[HSE06 on r2SCAN geometries] amorphous In-Ga-Zn oxide (In:Ga:Zn = 2:1:1), metal with a share of the trapped electrons at interstitial H (charge -1; with two electrons trapped on metals) (remark: such values missed their lab check, which had only other elements; a learned potential made the glass; most sites may ionize in a larger cell; some sites aren't minima in HSE06; most sites include a lasting rearrangement of the glass; most sites are probably less stable than at charge +1): size of the quadrupole coupling C_Q of ¹¹⁵In (mean over the 11 sites where it's bonded to 5 O) = 255 MHz